Simulation summary

HSE06+BSE gives orthorhombic InAlNa2H8 (space group #38) a binding energy of the lowest direct exciton of 0.831 eV, an energy of the lowest bright exciton of 5.072 eV and a refractive index at 589 nm with excitons of 1.961.
HSE06+BSE gives BeO (space group P42/mnm) (+2.4% biaxial strain in the (001) plane) a binding energy of the lowest direct exciton of 0.717 eV and a refractive index at 589 nm with excitons of 1.758. In experiments on unstrained BeO (bromellite (wurtzite type), P63mc), the refractive index is 1.719 (at 589 nm). In experiments on unstrained BeO (wurtzite, P63mc), the exciton binding energy is 175 meV, or 0.175 eV.
HSE06+BSE gives rhombohedral Ba3As2O8 (space group #166) (on the lattice of Ba3V2O8) a binding energy of the lowest direct exciton of 1.084 eV and a refractive index at 589 nm with excitons of 1.907.
G0W0+BSE gives orthorhombic TiZr2GeO8 (space group #21) a binding energy of the lowest direct exciton of 0.947 eV, an energy of the lowest bright exciton of 4.236 eV and a refractive index at 589 nm with excitons of 2.187.